Simulation summary

r2SCAN+rVV10 run on free-standing ZrO2 slab (parent phase: monoclinic P21/c, orientation: (-101), cation layers: 8), surface peroxide formed by adding 1 O to each face of the 35 Å² cell (remark: not checked against measurements; rough) finished: E(triplet) − E(singlet) = 3.3 eV